- Cs2FeCrBr6 (Cc): r²SCAN+U+rVV10 largest atomic moment 3.57 μB, magnetisation 0.00 T, lead of parallel spins over the best other order -12.8 meV per magnetic atom